- C (Fd-3m): PBEsol mass per unit volume 3.551 g/cm^3, avg. NN distance rNN 1.539 Å, lattice constant a 3.555 Å, ⟨d⟩ from the C site to its 4 NNs 1.539 Å [observed: density = 3.5 g/cm³ (diamond (bort)), a = 3.57 Å (diamond, experimental reference value)]
- rhombohedral Al2 Bi1 La1 O6 (R32, rhombohedral): PBEsol mass per unit volume 7.630 g/cm^3, avg. NN distance rNN 2.011 Å, lattice constant a 5.369 Å, cell length c 13.02 Å, ⟨d⟩ from the Al site to its 6 NNs 1.911 Å
- wurtzite CdTe: PBEsol mass per unit volume 5.808 g/cm^3, avg. NN distance rNN 2.813 Å, lattice constant a 4.589 Å, cell length c 7.526 Å, ⟨d⟩ from the Te site to its 4 NNs 2.814 Å [observed: density = 5.9 g/cm³ (wurtzite, 300 K), a = 4.57, c = 7.47 Å (hexagonal)]
- tetragonal Ca1 O3 Os1 (I4/mcm, tetragonal): PBE mass per unit volume 7.673 g/cm^3, avg. NN distance rNN 2.066 Å, lattice constant a 5.612 Å, cell length c 7.650 Å, ⟨d⟩ from the Os site to its 6 NNs 2.015 Å
- cubic Ba2BiTaO6 (Fm-3m, cubic), +2% uniaxial strain along [001]: PBE mass per unit volume 7.640 g/cm^3, avg. NN distance rNN 2.249 Å, shortest center-to-vertex distance in the O coordination polyhedron 1.997 Å, distance from oxygen to the furthest atom in its first coordination sphere 2.028 Å, mean lateral strain ε_lat -0.406 %
- tetragonal Lu1 Nb1 O4 (P-4m2, tetragonal): r2SCAN mass per unit volume 8.189 g/cm^3, avg. NN distance rNN 2.071 Å, lattice constant a 3.551 Å, cell length c 5.337 Å, ⟨d⟩ from the Lu site to its 4 NNs 2.138 Å
- tetragonal Al5 Au4 Sn3 (P-42m, tetragonal): PBE mass per unit volume 8.334 g/cm^3, avg. NN distance rNN 2.689 Å, lattice constant a 6.351 Å, cell length c 6.317 Å, average Sn-site bond length (first coordination sphere) 2.985 Å
- spinel CdCr2S4 (Fd-3m), -1% biaxial strain in the (001) plane: PBE mass per unit volume 4.211 g/cm^3, avg. NN distance rNN 2.428 Å, shortest center-to-vertex distance in the Cr coordination polyhedron 2.414 Å, distance from chromium to the furthest atom in its first coordination sphere 2.427 Å, strain perpendicular to the (001) plane 1.205 % [observed: unstrained CdCr2S4 (spinel, Fd-3m): density = 4.23 g/cm³]
- trigonal Ca3 Cd1 S3 Se3 Zn2 (P31m, trigonal): r2SCAN mass per unit volume 3.458 g/cm^3, avg. NN distance rNN 2.494 Å, lattice constant a 7.492 Å, cell length c 6.880 Å, ⟨d⟩ from the Ca site to its 4 NNs 2.704 Å
- tetragonal Ag2 H8 In1 Y1 (I-4, tetragonal): PBEsol mass per unit volume 5.685 g/cm^3, avg. NN distance rNN 1.878 Å, lattice constant a 4.813 Å, cell length c 10.78 Å, ⟨d⟩ from the In site to its 4 NNs 1.840 Å
- Zn2PBr (P3m1): rev-vdW-DF2 mass per unit volume 4.176 g/cm^3, avg. NN distance rNN 2.379 Å, lattice constant a 4.008 Å, cell length c 6.906 Å, average Zn-site bond length (first coordination sphere) 2.306 Å
- B2 NiZn: PBE mass per unit volume 8.561 g/cm^3, avg. NN distance rNN 2.500 Å, lattice constant a 2.887 Å, ⟨d⟩ from the Ni site to its 8 NNs 2.500 Å [observed: a = 2.914 Å (β, CsCl type, high-temperature phase)]
- orthorhombic C2 Mg1 P2 Sn1 (Pmm2, orthorhombic): PBEsol mass per unit volume 3.368 g/cm^3, avg. NN distance rNN 1.968 Å, lattice constant a 2.629 Å, unit-cell parameter b 5.055 Å, cell length c 8.493 Å, ⟨d⟩ from the Sn site to its 6 NNs 2.767 Å
- LiV2O4 spinel, -1.5% uniaxial strain along [001]: PBEsol mass per unit volume 4.267 g/cm^3, avg. NN distance rNN 1.912 Å, shortest center-to-vertex distance in the V coordination polyhedron 1.953 Å, distance from vanadium to the furthest atom in its first coordination sphere 1.962 Å, mean lateral strain ε_lat 0.491 %
- orthorhombic Hf1 O5 Se1 (Pnma, orthorhombic): PBE mass per unit volume 4.526 g/cm^3, avg. NN distance rNN 1.730 Å, lattice constant a 12.11 Å, unit-cell parameter b 5.699 Å, cell length c 7.175 Å, ⟨d⟩ from the Hf site to its 6 NNs 2.099 Å
- rhombohedral S1 Se1 Zn2 (R-3m, rhombohedral): PBE mass per unit volume 5.584 g/cm^3, avg. NN distance rNN 2.599 Å, lattice constant a 3.695 Å, cell length c 18.25 Å, ⟨d⟩ from the Zn site to its 6 NNs 2.620 Å